Simulation summary

DFT-LDA run on Na₅LiCl₄Br₂ in C2 finished: me* = 0.35 mₑ
DFT-LDA run on ScBiSSeTe, free-standing 2D crystal finished: me* = 0.38 mₑ
DFT-LDA run on r-BN in R3m finished: me* = 0.49 mₑ
GGA-PBEsol run on Sc₂YGaN₄ in Pmmm (remark: doubtful) finished: me* = 0.21 mₑ
GGA-PBEsol run on MgGa₂SnN₄ in Pm finished: me* = 0.13 mₑ
GGA-PBEsol run on YLuGe₂O₇ in C2 finished: me* = 0.42 mₑ
DFT-LDA run on Rb₄PdPtC₄ in C2/m (remark: doubtful) finished: me* = 0.35 mₑ
PBE+D3(BJ) run on ordered NbBr₁.₅Cl₂.₅ in P1 finished: me* = 2.14 mₑ